Computed values

Formula  Symmetry  Functional  Remark  Result
cubic Pb2CrReO6  Fm-3m, cubic  vdW-DF2  doubtful  density of states within about 0.2 eV of the Fermi level 0.249 states/eV per atom; spin polarisation near the Fermi level -99.64 %; largest spin moment on one atom 2.346 μB
Sc4FeCo  P4/mmm  LDA  -  density of states within about 0.2 eV of the Fermi level 0.891 states/eV per atom; largest spin moment on one atom 0.001 μB